Formula; Symmetry; Functional; Result
K₂Fe₂VO₉P; C2/m, #12; r²SCAN+U; "gain of a spin spiral over the lowest collinear order 0.0 meV per magnetic atom; twist of the spin spiral 0 ° per nm; angle from collinear of the spiral's nearest spins that turn 0.00 °"
RhSc₂Si₂; C2/m, #12; r²SCAN; volume 17.0 Å³/atom
Ni2AlSi; Fm-3m; GGA-PBEsol; net moment 0.00 μB/atom
Sr2Al2Se5; Pbca; r²SCAN; energy of formation -1.66 eV/atom